DFT results

Pd5Tl (Pmm2), (001) surface
functional: PET-MAD, on structures that it relaxed and DFT didn't
remark: on the Pd5Tl side of (001), next to Pd
activation energy for dissociative chemisorption of H₂O(g) (ML potential energies and geometries): 0.30 eV
activation energy for H₂O* dissociation (ML potential energies and geometries): 0.80 eV
H₂O dissociation TS energy from a machine-learning potential on structures it optimized: 0.30 eV
E_ads(dissociated H₂O, adjacent fragments, MLIP//MLIP): -0.33 eV

AlPt₈Pd₄Ni (P4/mbm, No. 127), (103) surface
functional: PET-MAD, on structures that it relaxed and DFT didn't
remark: on (103), with the saddle 0.17 eV below the gas
activation energy for dissociative chemisorption of H₂O(g) (ML potential energies and geometries): 0.00 eV